DFT results

Compound  Symmetry  System  Functional  Remark  Result
orthorhombic In$_{3}$Al$_{2}$P$_{4}$Sb  Imm2  -  DFT-PBEsol  -  VRH shear modulus G 32.91 GPa; polycrystalline Young's modulus (Hill) 84.92 GPa; ν$_{VRH}$ 0.290; Vickers hardness (empirical model) 4.969 GPa; isotropic aggregate V$_{P}$ 5.090 km/s
V4RhAu3  I4/mmm  -  DFT-PBEsol  -  average volume per atom 14.4 Å3/atom
monoclinic ScHfIr$_{2}$  C2/m  -  HISS  -  DOS within ~0.4 eV of E$_{F}$ 0.237 states/eV per atom
rhombohedral Na$_{3}$HgF$_{6}$  R3  P = 16 GPa  DFT-HSE06  -  average volume per atom 11.4 Å3/atom
Cu2InAlSSe3  P1  -  r²SCAN+D3(BJ)  doubtful: it includes the strain energy of another functional's geometry  ΔH$_{f}$ -0.68 eV/atom
tetragonal Y$_{2}$LuAlO  P4/mmm  P = 5 GPa  DFT-PBEsol  -  average volume per atom 19.0 Å3/atom
GaPS2Se2  C2  -  DFT-r2SCAN  -  average volume per atom 24.9 Å3/atom
tetragonal GeSiC$_{2}$  P$\bar{4}$m2  P = 2.5 GPa  DFT-HSE06  -  calculated band gap 2.31 eV
hexagonal KGeP  P6$_{3}$mc  -  DFT-PBEsol  -  bulk modulus B$_{0}$ 40 GPa
cubic MnRu$_{2}$Bi  Fm$\bar{3}$m  at the lattice parameters of MnRu$_{2}$Sb  DFT-r2SCAN  -  DOS within ~0.2 eV of E$_{F}$ 0.622 states/eV per atom; mean magnitude of the group velocity on the Fermi surface 3.397 10⁵ m/s; degree of spin polarisation around E$_{F}$ 85.59 %; maximum local spin moment 3.819 Bohr magnetons
tetragonal La$_{2}$SrIn  P4/mmm  -  HISS+SOC  -  mean magnitude of the group velocity on the Fermi surface 1.829 10⁵ m/s
tetragonal PtAgCuAl  P4$_{2}$/mmc  -  SevenNet-0 (machine-learned potential)  -  VRH shear modulus G 31.84 GPa; polycrystalline Young's modulus (Hill) 89.19 GPa; c$_{11}$ 206.1 GPa; c$_{12}$ 114.2 GPa; c$_{13}$ 137.2 GPa; c$_{33}$ 162.3 GPa
Cs2AgGaCl6  Fm-3m  -  DFT-PBEsol  -  ΔH$_{f}$ -1.44 eV/atom
Br₂Cl₃Cs₂ITh  Fmm2  -  DFT-r2SCAN  doubtful: the cell and its end members may not have kept one structure  enthalpy of mixing ΔH$_{mix}$ from the I4mm end members Cs$_{2}$ThBr$_{5}$I and Cs$_{2}$ThCl$_{5}$I 1.205 meV per atom
In2Ge2O7  Fd-3m  -  DFT-r2SCAN  -  ΔH$_{f}$ -1.84 eV/atom
GaAl3P3Sb  P3m1  -  GFN1-xTB (tight binding)  -  min. optical phonon freq. at Γ (imag. as negative) 25.54 cm-1
Ba3Fe2PbSe9  P-3m1  -  DFT-HSE06  -  ΔH$_{f}$ -0.94 eV/atom
rhombohedral AgInTe$_{2}$  R$\bar{3}$m  at the lattice parameters of AgBiTe$_{2}$  LDA (VWN)  doubtful  DOS within ~0.2 eV of E$_{F}$ 0.571 states/eV per atom
RuO2  P42/mnm  -1.5% biaxial strain in the (110) plane  DFT-HSE06  -  DOS within ~0.2 eV of E$_{F}$ 0.189 states/eV per atom; strain energy 11.25 meV per atom; mean biaxial stress (tension positive) -12.14 GPa
TiTaAgAl  Pmmm  -  DFT-r2SCAN  -  mass per unit volume 9.094 g cm⁻³; average nearest-neighbor distance 2.810 Å; a 3.792 Å; unit-cell parameter b 4.148 Å; c-axis lattice parameter 4.223 Å; avg. NN distance at the Ag site (14 neighbors) 3.001 Å
HfIn3N4  Pm-3m  -0.8% biaxial strain in the (110) plane  rVV10  -  average volume per atom 13.3 Å3/atom
rhombohedral MgTl$_{2}$Te$_{4}$  R$\bar{3}$m  -  HSE06+D3(BJ)  doubtful  calculated smallest valence-to-conduction band gap at the same k-point 0.433 eV
cubic CrIr$_{3}$  Pm$\bar{3}$m  -  DFT-PBEsol  -  magnetization M 0.28 μB/atom
Ti2VPd3Ge3  Amm2  -  HSE03  not the ground state; doubtful  average volume per atom 15.2 Å3/atom